B7N6P (space group I-4m2) | SevenNet-l3i5 (machine-learned potential) | volume 7 Å³ per atom
MgGeN2 (space group P3m1), -0.5% (0001) biaxial strain | PET-MAD-S 1.6 (machine-learned potential) | volume 12 Å³ per atom